Simulation summary

[r2SCAN] TaPd6Cu5 (Cmmm): a = 3.977 angstrom, b-axis length = 11.86 angstrom, lattice parameter c = 6.975 angstrom, crystallographic density Dx = 11.48 g/cm^3, nearest-neighbor distance averaged over all atoms = 2.626 angstrom, min. internuclear distance = 2.618 angstrom